First-principles data

Calculations on Bi2Te3 on CdI2 with HSE06 with r²SCAN's spin-orbit shift yield a theoretical lower sheet's gap of 3.12 eV.

With r²SCAN+rVV10, we obtain for the WS₂(0001) [P6₃/mmc]/Sr₃P₂O₈(0001) [R3̄m] interface a work of separation of 0.374 J/m², a shortest distance across of 3.33 Å and an interface dipole of 0.449 eV.

Calculations on a bilayer with GeI₂ on top of ZrS₃ with r²SCAN+rVV10 with HSE06 band edges (remark: this method failed a lab check: barrier for holes) yield a hole barrier from the lower sheet into the upper of -0.372 eV.

Calculations on the yttrium nickel germanide Y₄NiGe₈ in Pmm2 with DFT-r2SCAN yield a net moment of 0.0 μB/atom.

With DFT-r2SCAN, we obtain for Ti4Ta2C5 in C2/m a shear modulus of 171 GPa and a Young's modulus of 411 GPa.

Calculations on the WSi₂(110) [I4/mmm]/LaNbO₄(010) [C2/c] interface, coincidence cell 2 with r²SCAN+rVV10 (remark: this method failed a lab check: work of separation) yield a work of separation of 1.13 J/m².

With r²SCAN+rVV10, we obtain for the Ag(110) [Fm3̄m]/CaCl₂(110) [Pnnm] interface, coincidence cell 4 (remark: this method failed a lab check: work of separation) a work of separation of 0.414 J/m².

With r²SCAN+rVV10, we obtain for Fm-3m Cu(100) on I4/mmm Sr4P2O(001) a shortest distance across of 2.36 Å and an interface dipole of 2.37 eV.

With r²SCAN+rVV10, we obtain for the TiS₃(101̄) [P2₁/m]/CoF₂(110) [P4₂/mnm] interface a work of separation of 0.375 J/m², a shortest distance across of 2.49 Å and an interface dipole of 0.0640 eV.

With r²SCAN+rVV10 with HSE06 band edges, we obtain for Im-3m Mo(100) on I-42m Zr3GeO8(001) (remark: this method failed a lab check: a barrier's change between two metals on one substrate) an electron barrier of 1.45 eV and a hole barrier of 4.27 eV.

Calculations on orthorhombic ZnGeN₂ in Pna2₁ with DD-r²SCANH with spin-orbit coupling yield a theoretical band gap of 3.7 eV. Experiment gives it a band gap of 3.3 eV (orthorhombic).

Calculations on a TbN(100) [Fm3̄m]/Te(101̄0) [P3₁21] stack with r²SCAN+rVV10 with HSE06 band edges (remark: 4f levels left out) yield a valence offset (film less substrate) of -0.0441 eV and a conduction offset (film less substrate) of 0.273 eV.

With r²SCAN+rVV10, we obtain for the VP(101̄0) [P6₃/mmc]/Ca₂ZnN₂(110) [I4/mmm] interface (remark: this method failed a lab check: work of separation) a work of separation of 1.15 J/m².

Calculations on HfSSe on MoSe2 with r²SCAN+rVV10 yield a binding energy of 15.6 meV/Å², a spacing of 3.51 Å and an interface dipole of 0.0477 eV.

Calculations on an InGaP₂(112) [P4̄m2] [zincblende (110)]/Ca₃Ti₂O₇(100) [Cmc2₁] stack, coincidence cell 2 with r²SCAN+rVV10 with HSE06 band edges yield a valence offset (film less substrate) of 2.02 eV and a conduction offset (film less substrate) of -0.228 eV.

Calculations on R-3 CaPtF6(01-12) on Cmcm Ta3N5(001) with r²SCAN+rVV10 with HSE06 band edges yield a valence offset (film less substrate) of -3.05 eV and a conduction offset (film less substrate) of -0.641 eV.

Calculations on F-43m InP(110) on R-3m KErTe2(10-11) with r²SCAN+rVV10 with HSE06 band edges (remark: 4f levels left out) yield a valence offset (film less substrate) of -0.282 eV and a conduction offset (film less substrate) of -0.547 eV.

With HSE06 + SOC, we obtain for the GaN/In₀.₁₂₅Ga₀.₈₇₅N interface, strained to Al₀.₅Ga₀.₅N (0001) (remark: this method failed a lab check: barrier for holes) a hole barrier from the first layer into the second of -0.166 eV.

With HSE06 + SOC, we obtain for the Ge/In₀.₁₈₇₅Ga₀.₈₁₂₅P₀.₆₂₅Sb₀.₃₇₅ interface, strained to Ge (110) a hole barrier from the first layer into the second of 0.241 eV and a theoretical first layer's gap of 0.716 eV.

With DFT-r2SCAN, we obtain for Pt on InP(001) an interface energy of -0.884 J/m².

Calculations on the ZrGe₂(010) [Cmcm]/SrWO₄(001) [I4₁/a] interface with r²SCAN+rVV10 yield a shortest distance across of 2.08 Å and an interface dipole of 0.119 eV.

Calculations on the Pt(110) [Fm3̄m]/AgAlO₂(101̄0) [P6₃/mmc] interface with r²SCAN+rVV10 (remark: this method failed a lab check: work of separation) yield a work of separation of 1.56 J/m².

Calculations on the β-Al₀.₂₅In₀.₅Ga₁.₂₅O₃/β-Al₀.₂₅In₀.₂₅Ga₁.₅O₃ interface, strained to β-Ga₂O₃ (010) with a dielectric-dependent hybrid + SOC (remark: this method failed a lab check: barrier for holes) yield a hole barrier from the first layer into the second of 0.119 eV.

Calculations on the (101̄2) facet of Y₅Pb₃ intermetallic in P6₃/mcm with DFT-r2SCAN yield a surface energy of 1.0 J/m2.

With r²SCAN+rVV10, we obtain for Fm-3m Al(111) on P63/mmc Ti2AlN(0001) a work of separation of 3.96 J/m², a shortest distance across of 2.61 Å and a contact potential of -0.706 eV.

With r²SCAN+rVV10, we obtain for MoSeTe on PtSe2 a binding energy of 16.2 meV/Å², a spacing of 3.68 Å and an interface dipole of -0.208 eV.

Calculations on Pnma SrNbO3(010) on Fm-3m MgO(100) with r²SCAN+rVV10 (remark: this method failed a lab check: work of separation) yield a work of separation of 2.21 J/m².

Calculations on the Nd₂O₃(0001) [P3̄m1]/GaAs(111)A [F4̄3m] interface, coincidence cell 2 with r²SCAN+rVV10 yield a work of separation of 1.53 J/m², a shortest distance across of 1.97 Å and an interface dipole of -1.30 eV.

With r²SCAN+rVV10 with HSE06 band edges, we obtain for YSi₂(101̄0) [P6/mmm] on top of La₂SiO₅(010) [P2₁/c], coincidence cell 2 (remark: this method failed a lab check: a barrier's change between two metals on one substrate) an electron barrier of 2.68 eV and a hole barrier of 3.56 eV.

With HSE06 + SOC, we obtain for the GaN/In₀.₀₆₂₅Al₀.₁₈₇₅Ga₀.₇₅N interface, strained to GaN (0001) an electron barrier from the first layer into the second of 0.0478 eV, a theoretical first layer's gap of 3.22 eV and a theoretical second layer's gap of 3.31 eV.

Calculations on Pmmn Ag3Sn(100) on P63/mmc V2GaC(0001) with r²SCAN+rVV10 yield a work of separation of 3.60 J/m², a shortest distance across of 2.84 Å and a contact potential of -0.324 eV.

With DFT-r2SCAN, we obtain for CaGe on Si(110) an interface energy of 0.410 J/m².